Calculated properties

amorphous In-Ga-Zn oxide (In:Ga:Zn = 3:1:1), O atom (neighbours Ga at 1.83 Å (which has 4 O), Zn at 1.95 Å (4 O), In at 2.08 Å (5 O)), defect-free, quenched sample 8, 1 eV broadening, energy scale calibrated to ZnO's measured peak by r2SCAN with a full core hole (remark: not checked against measurements; a learned potential made the glass) => oxygen K-edge photoabsorption cross section at peak 1 of 3 0.92 Mb, absolute height of the 2nd of 3 peaks in the oxygen K-edge absorption spectrum 1.07 Mb, photoabsorption cross-section σ at the 3rd of 3 O K-edge peaks 0.46 Mb